Computed values

With DFT (PBEsol), we obtain for F-doped anatase TiO₂ with 4 F substituting for O and 1 titanium vacancy per 8 formula units (lowest arrangement found, stress-free, space group P2, the ideal anatase cell's axes a ≤ b) (remark: not checked against measurements; includes local shifts around the defects) an average a-axis polar displacement of titanium atoms of 0.010 Å, an avg. Ti polar shift ∥ b of 0.010 Å, an avg. Ti polar shift ∥ c of 0.000 Å and a P_ionic from formal oxidation states of 2.6 μC cm⁻².